Computed values

r2SCAN meta-GGA run on BaTeF6 (Fdd2) finished: Kurtz–Perry effective second-harmonic generation coefficient d_KP = 0.23 pm/V, max. d_SHG (all polarizations parallel) = 0.38 pm/V, nonlinear optical Miller delta δ_M = 0.076 pm/V
r2SCAN meta-GGA run on majindeite (Mg2Mo3O8) finished: Kurtz–Perry effective second-harmonic generation coefficient d_KP = 14.0 pm/V, max. d_SHG (all polarizations parallel) = 28.0 pm/V, nonlinear optical Miller delta δ_M = 0.061 pm/V
r2SCAN meta-GGA run on CaIn2As2O7 (R32) finished: Kurtz–Perry effective second-harmonic generation coefficient d_KP = 1.99 pm/V, max. d_SHG (all polarizations parallel) = 2.89 pm/V, nonlinear optical Miller delta δ_M = 0.172 pm/V
r2SCAN meta-GGA run on Ag3CrO4F (P-43m) finished: Kurtz–Perry effective second-harmonic generation coefficient d_KP = 11.1 pm/V, max. d_SHG (all polarizations parallel) = 15.1 pm/V, n = 2.346, nonlinear optical Miller delta δ_M = 0.121 pm/V